DFT results

- VReB2 (I41md): PBE elastic shear modulus 209 GPa, Young's modulus 517 GPa
- RbCu2F5 (C2/c, #15): r²SCAN maximum altermagnetic splitting ΔE_max 0.22 eV, average altermagnetic spin splitting 0.049 eV, energy of the lowest non-altermagnetic order relative to the lowest altermagnetic order 4.9 meV per magnetic atom
- Fe3Si2O8 (C2/m, #12): r2SCAN+U calculated density 4.45 g/cm3, energy relative to the most stable decomposition products 113 meV atom⁻¹ [experiment: Fe3Si2O8 (laihunite, P21/c): density 3.967 g/cm³ (directly measured, natural mineral)]
- CsBi2F7 (C2/c, #15): r²SCAN cell volume per atom 17.5 Å3/atom
- La3AgCd3Sn2 (P-62m, #189): r²SCAN cell volume per atom 27.1 Å3/atom
- rock-salt EuSe: PBE maximum atomic magnetic moment μ_max 6.79 μB, magnetic polarization J 1.43 T, abs(P(EF)) 84 %, energy gain of the FM state over the most stable alternative spin configuration 23 meV per magnetic atom [experiment: ordered moment 6.96 μB (NaCl type, for Eu, extrapolated to 0 K), saturation magnetisation 1.32 T]
- Fe2NiGa inverse Heusler alloy: r²SCAN enthalpy of formation -0.18 eV/atom
- LaPt2Sn2 (P4/nmm, #129): r²SCAN cell volume per atom 22.8 Å3/atom
- Cs3Co2Fe3O10 (P21212, #18): r2SCAN+U maximum atomic magnetic moment μ_max 3.61 μB, magnetic polarization J 0.00 T, energy gain of the FM state over the most stable alternative spin configuration -494 meV per magnetic atom
- AuAsTe (P212121): HSE06 theoretical direct gap Eg^dir 0.96 eV
- Ba2LuMoO6 (Immm): r2SCAN+U theoretical band-gap energy 0.77 eV
- TiPO3F3 (P-1, #2): r2SCAN+rVV10 cell volume per atom 12.7 Å3/atom
- RhAsS (Pmn21): G0W0 with spin-orbit coupling theoretical band-gap energy 0.73 eV [experiment: RhAsS (phase not stated): band gap 1.2 eV]
- YFeBr (P-3m1): r2SCAN+rVV10 (remark: the magnetic order is undecided) maximum atomic magnetic moment μ_max 1.75 μB, magnetic polarization J 0.19 T, abs(P(EF)) 65 %, energy gain of the FM state over the most stable alternative spin configuration 0.0 meV per magnetic atom
- RbInGa2 (Imm2, #44): r²SCAN calculated density 5.01 g/cm3, energy relative to the most stable decomposition products 15 meV atom⁻¹, cohesion energy 2.42 eV/atom
- Zr2BeC2 (P63/mmc, #194): r²SCAN cell volume per atom 11.5 Å3/atom